Simulation summary

HSEsol predicts that the (101) surface of Hf2TiSi2 (P4/mbm) (11.3 Å film) (remark: doubtful: it includes the strain energy of another functional's geometry) has a surface energy of 2.70 J/m².
r²SCAN+D3(BJ) gives the neutral xenon interstitial (Xe(i)) in triclinic SrCuBiSe3 (P-1) (36-atom supercell, referenced to the pure elements) a formation energy of 2.10 eV.
DFT (LDA) predicts that a sheet of AsP5 (Cm) (1 layer) has an electron effective mass of 0.17 electron masses.
rev-vdW-DF2 predicts that a two-dimensional crystal of orthorhombic Pb2SBr2 (Cmcm) (2 monolayers) has an ionization energy of 5.46 eV.
DFT (r2SCAN) gives a neutral molybdenum monovacancy (V(Mo)) (site 1 of 3) in trigonal Mo3MnGa2C2 (P3m1) (calculated in a cell of 32 atoms) a density of states within about 0.4 eV of the Fermi level of 0.428 states/eV per atom, a spin polarisation near the Fermi level of -9.77 %, a net spin moment of the cell of 9.252 μB and a largest spin moment on one atom of 2.592 μB.
hybrid DFT (HSE06) gives the hexagonal GdPdSb (10-10) surface (P63mc) (thickness t = 15.8 Å) (remark: doubtful: it includes the strain energy of another functional's geometry) a surface energy of 1.24 J/m².
hybrid DFT (HSE06) gives the neutral copper interstitial (Cu(i)) in orthorhombic BaMo2F8 (Immm) (calculated in a cell of 33 atoms) (remark: not the ground state) a calculated widest gap near the Fermi level of 2.750 eV, a calculated gap between filled and empty levels of 2.750 eV, a net spin moment of the cell of 19 μB and a largest spin moment on one atom of 2.345 μB.
DFT (r2SCAN) predicts that a cadmium-on-aluminum substitution (Cd(Al)) in cubic ScAgCuAl (F-43m) (substituted fraction x = 1/8) has a lattice constant a of 6.400 Å, a mean distance from the doped site to its 8 nearest neighbours of 2.846 Å and a change in volume per atom of 0.973 %.
DFT (LDA) gives the tetragonal Rb2K2OBr2 (001) surface (I4/mmm) (thickness t = 8.6 Å) an electron affinity of 1.04 eV.
DFT (PBEsol) gives a neutral F vacancy in a sheet of YFBr2 (36-atom cell, from the pure elements) a formation energy of 6.64 eV.
hybrid DFT (HSE06) gives the (001) surface of TaTi2O6 (P42/mnm) (4.5 Å film) a magnetic moment of 0.11 μB per atom.
mBEEF gives the tetragonal SrCo2Ga2 (100) surface (I4/mmm) (thickness t = 8.3 Å) (remark: doubtful: it includes the strain energy of another functional's geometry) a surface energy of 1.00 J/m².